Simulation summary

Task: estimate the DFT-PBE result for cubic germanium monotelluride (F-43m).
Answer: E − E_rocksalt 231.1 meV/atom

Task: estimate the RPBE result for WC-type niobium mononitride (remark: doubtful: it includes the strain energy of another functional's geometry).
Answer: E − E_rocksalt -182.6 meV/atom